Within r2SCAN on r2SCAN+rVV10 geometries, a free-standing (111) film of 6 cation layers cut from monoclinic (P21/c) ZrO2 (bare, doped with 2 Y for Zr and 1 O vacancy per 49 Å² cell, dopants in the second cation layer) (remark: not checked against measurements) is found to have a solution energy (taking up bixbyite Y2O3 and giving off monoclinic ZrO2) of 0.102 eV per Y and a change on doping in the vacuum-level step (face near the dopants minus far face) of -0.74 eV.
an antipolar Pbca Hf0.5Zr0.5O2 (001) slab in vacuum (6 cation layers) (indexed on a 10.0 × 5.2 × 5.1 Å cell, Hf and Zr in alternate planes, bare, doped with 2 Y for Hf and 1 O vacancy per 53 Å² cell, dopants in the second cation layer) was studied in PBEsol on r2SCAN+rVV10 geometries (remark: not checked against measurements; includes a lasting rearrangement of the host), where its solution energy (taking up bixbyite Y2O3 and giving off monoclinic HfO2) equals -0.274 eV per Y and its change on doping in the vacuum-level step (face near the dopants minus far face) equals 1.03 eV.
Within one-shot HSE06 on r2SCAN+rVV10 orbitals and geometries, a free-standing (101) film of 6 cation layers cut from anatase (I41/amd) TiO2 (2×1 cell, bare, doped with 1 Y for Ti and 1 interstitial H per 39 Å² cell, dopants in the outermost cation layer) (remark: not checked against measurements) is found to have a solution energy (taking up bixbyite Y2O3 and H2O and giving off rutile TiO2) of -0.002 eV per Y.
an unsupported 6-cation-layer (010) slab cleaved from ferroelectric o-HfO2 (Pca21) (polar axis c, 2×1 cell, bare, doped with 2 Y for Hf and 1 O vacancy per 53 Å² cell, dopants in the second cation layer at the face with the higher vacuum level before doping) was studied in r2SCAN+rVV10 (remark: not checked against measurements), where its solution energy (taking up bixbyite Y2O3 and giving off monoclinic HfO2) equals -0.204 eV per Y and its change on doping in the vacuum-level step (face with the higher vacuum level before doping minus face with the lower vacuum level before doping) equals -0.49 eV.